[RPBE//rev-vdW-DF2] elementary step *CHNH → *HCN + *H over Sc/Si-terminated ScSi(010) (lattice parameters ordered c < a < b) (remark: not checked against measurements): reaction energy with each species adsorbed separately = -0.19 eV
[r2SCAN ΔSCF on r2SCAN+rVV10 geometries] adsorbate-free Ru (0001) facet, N atom (bonded to N, and to 3 Ru of the surface) of intact adsorbed N2O, 0.99 nm⁻² coverage (remark: at best metastable, as a reacted form is lower): N 1s core-level binding energy relative to EF (calibrated against one experimental peak) = 398.14 eV
[r2SCAN+rVV10//rev-vdW-DF2] reaction AlCpI* → Al(Cp)* + I* on Al/Ir-terminated IrAl(110) (remark: this method puts whole depositions too far uphill): reaction energy with each species adsorbed separately = 0.02 eV
[DFT-r2SCAN] polar Pca2₁ Hf0.5Zr0.5O2 containing Eu on 6.25% of cation sites together with compensating O-site vacancies on 1.56% of O sites, zero stress, single Hf15Zr15Eu2O63 SQS, single domain, axis 1 ∥ long axis, axis 3 ∥ P (fluorite reference) (remark: not checked against measurements): elastic stiffness C11 = 348 GPa, elastic stiffness C22 = 377 GPa, elastic stiffness C33 = 375 GPa, elastic stiffness C23 = 124 GPa, elastic stiffness C13 = 106 GPa, elastic stiffness C12 = 136 GPa